DFT results

Compound & Symmetry & System & Method & Seebeck coefficient (1e+18 cm⁻³ doping, 600 K) [μV K⁻¹] & Seebeck coefficient (1e+19 cm⁻³ doping, 600 K) [μV K⁻¹] & Seebeck coefficient (1e+20 cm⁻³ doping, 600 K) [μV K⁻¹] & Seebeck coefficient (1e+21 cm⁻³ doping, 600 K) [μV K⁻¹] \\
\hline
triclinic Ti3HfO8 & P-1 & mobile holes (h⁺) & r2SCAN + SOC & 761 & 563 & 366 & 178 \\